Calculated properties

When a Zn atom (bonded to 4 O at 1.94 to 1.98 Å) (the lower in coupling of 2 such) in amorphous In-Zn oxide (In:Zn = 1:5) (defect-free, quenched sample 1) is calculated with r2SCAN with semicore states (remark: such values missed their lab check; a learned potential made the glass), the C_Q(⁶⁷Zn) is -13.2 MHz.

When oxygen interstitial (O_i) in low-density amorphous InGaZnO<sub>4</sub>, density 5.24 g/cc (at a site where it rests at charge 0 as a peroxide ion, with O bonded to Ga at 1.99 Å, In at 2.21 Å, and O bonded to Zn at 2.07 Å, In at 2.25 Å, Zn at 2.29 Å, Fermi level at the conduction band minimum, against ½O2) is calculated with DD-PBE0 (remark: a learned potential made the glass; not checked against measurements, and a related check on crystals missed; one site in one model), the charged-state formation energy (q = 0) is 0.78 eV.

When the RP-type layered perovskite Sr<sub>5</sub>Ti<sub>4</sub>O<sub>13</sub> ((001) film at +3% biaxial strain, space group Cmc21) is calculated with r2SCAN+rVV10 (remark: not checked against measurements), the strain-induced energy change ΔE from the zero-stress state is 360.2 meV per formula unit and the ½(σ<sub>11</sub> + σ<sub>22</sub>) in the film plane (positive when tensile) is 5.9 GPa.

When solid Ag(C8H23Si3)(C11H20N2) (C8H23Si3 has SMILES CC[Si-]([Si](C)(C)C)[Si](C)(C)C, C11H20N2 has SMILES CC(C)(C)n1[c-][n+](C(C)(C)C)cc1) (molecular solid, P-1, 2 f.u. per primitive cell) is calculated with r2SCAN-D4//rev-vdW-DF2 (remark: the same calculation in rev-vdW-DF2 missed its lab check on differences between like compounds), the E<sub>sub</sub> (no ZPE or thermal corrections) is 139.4 kJ mol⁻¹, the sublimation enthalpy ΔH<sub>sub</sub> at 298 K is 135.5 kJ mol⁻¹ and the van der Waals (D4) contribution to the static-lattice sublimation energy is 93.4 kJ mol⁻¹.

We ran HSE06 on r2SCAN geometries on an O atom (bonded to 2 In and 1 Ga; 3.21 Å from the defect) at an O vacancy holding one H (charge -1; as H on metal; the missing O was bonded to 2 In and 2 Zn; nearest metals In at 1.7 Å, Zn at 1.9 Å, Zn at 2.0 Å, Zn at 2.6 Å and Zn at 3.3 Å) in amorphous In-Ga-Zn-O (In:Ga:Zn = 1:1:2) (remark: such values missed their lab check; a learned potential made the glass; it may ionize in a larger cell; metals trap two of the electrons, and in HSE06 such forms are almost never as stable as charge +1; includes a lasting rearrangement of the glass) and found that its electric quadrupole coupling constant C_Q of the O-17 nucleus is 3.37 MHz.

We ran r2SCAN+rVV10 on a top Al atom (originally bonded to 3 O) carrying 3 Cl and 2 PMe3 (the surface has 3 H on its O atoms) on clean a-Al<sub>2</sub>O<sub>3</sub> (1.11 nm² slab cell) (remark: a state may be metastable; one patch of a glass that a learned potential made) and found that its Bader charge of the Al atom is 2.46 e, its total Bader charge of the ligands is -2.43 e, its Δz(Al), outward positive is 2.14 Å, its bond length from the Al atom to its nearest bonded surface atom is 1.84 Å and its number of remaining Al–surface bonds is 1.

When ethylenediamine adsorbed on α-cristobalite SiO2(101) with 4.9 single silanols per nm² (coverage 0.61 per nm², intact) is calculated with HSE06-D3//r2SCAN+rVV10 (remark: the same calculation in r2SCAN+rVV10 missed its lab check), the electronic adsorption energy ΔE<sub>ads</sub>, exothermic negative is -1.13 eV.

When gaseous Hf(SH)4⁻ (doublet, anion of: tetrakis(sulfanyl)hafnium) is calculated with ωB97X-D3(BJ), the hafnium–sulfur distance (centre to ligand) is 2.473 Å, the smallest angle subtended at hafnium by two bonded sulfur atoms is 109 degrees and the widest S–Hf–S angle is 111 degrees.